Computed values

ordered W0.8Mo0.2C (space group P-6m2), Ti_W (site 1 of 2), 1 in 16 / DFT-PBEsol / substitutional energy: 0.19 eV
Pd9Sn2Bi (space group P4/mmm), Al_Sn, 1 in 4 / DFT-PBEsol / substitutional energy: -0.52 eV
ordered Hg0.5Zn0.5Se (space group P-4m2), Ag_Zn, 1 in 8 / DFT-HSE06 / substitutional energy: 2.22 eV
ordered In0.5Ga0.5S0.75Te0.25 (space group Pm), Hg_In (6-fold site), 1 in 8 / DFT-PBEsol (remark: doubtful: it relaxed to a cell whose proportions differ from the given one's by over 8%) / substitutional energy: 0.70 eV
Ti2NbZn3 (space group P4/mmm), Zr_Ti, 1 in 8 / MACE-MPA-0 (machine-learned potential) / substitutional energy: 0.01 eV
UCoGa5 (space group P4/mmm), Ir_Co, 1 in 4 / r2SCAN+rVV10 (remark: doubtful: it includes the strain energy of another functional's geometry) / substitutional energy: -1.05 eV
ZrTi2Pt9 (space group P4/mmm), Ta_Ti, 1 in 4 / DFT-r2SCAN / substitutional energy: 1.18 eV
α-WC, Mn_W, 1 in 18 / DFT-HSE06 / substitutional energy: 3.26 eV
HfPtSi (space group Pnma), Nb_Hf, 1 in 8 / DFT-HSE06 / substitutional energy: 0.95 eV
Nb3Mn7FeIn (space group P3m1), Sc_Nb (next to 3 In, 12 Mn and 1 Nb), 1 in 9 / DFT-r2SCAN / substitutional energy: 0.00 eV
BaSbAs (space group P21/m), Sr_Ba, 1 in 8 / DFT-PBEsol / substitutional energy: 0.21 eV
HfSn3S7Te (space group P3m1), In_Hf, 1 in 4 / HSE06+D3(BJ) / substitutional energy: 4.41 eV
Zr4RuN2 (space group Cmcm), S_N, 1 in 8 / MS-B86bl (remark: doubtful: it includes the strain energy of another functional's geometry) / substitutional energy: 0.86 eV
BaCuSeF (space group P4/nmm), Cl_F, 1 in 8 / DFT-PBEsol / substitutional energy: 2.92 eV
Sn3Si13 (space group Cm), As substituting for Si (site 5 of 13), 1 in 26 / DFT-r2SCAN (remark: doubtful) / substitutional energy: 0.48 eV
Ta2Co (space group I4/mcm), Na_Ta, 1 in 16 / SevenNet-0 (machine-learned potential) / substitutional energy: 3.21 eV
MgPd3O6 (space group Cmmm), Cu_Pd (6-fold site), 1 in 12 / r2SCAN+D3(BJ)-ATM (remark: doubtful: it includes the strain energy of another functional's geometry) / substitutional energy: 0.68 eV
TaGe2 (space group P3212), Ni substituting for Ge, 1 in 18 / AM05 (remark: doubtful: it includes the strain energy of another functional's geometry) / substitutional energy: 0.21 eV
Hf2MoPtSi2 (space group Pmc21), Sn substituting for Si (site 1 of 2), 1 in 8 / DFT-HSE06 / substitutional energy: 1.30 eV
ordered PbSe0.5S0.5 (space group P4/nmm), Bi_Pb (next to 1 S and 5 Se), 1 in 16 / r2SCAN+rVV10 (remark: doubtful) / substitutional energy: 0.82 eV
Fr3TeSe (space group P3), Cl_Se, 1 in 6 / DFT-PBEsol / substitutional energy: -1.27 eV
In4Ga3P6As (space group R3m), Sb_P (site 1 of 6), 1 in 18 / DFT-PBEsol (remark: doubtful: it relaxed to a cell whose proportions differ from the given one's by over 8%) / substitutional energy: 0.34 eV
MgCu2SiS3Se (space group Cm), Te_S (site 2 of 2), 1 in 12 / r2SCAN+rVV10 / substitutional energy: 1.52 eV
chalcopyrite ZnSiP2, Ni_Zn, 1 in 8 / PET-OMat-S (machine-learned potential) / substitutional energy: 0.77 eV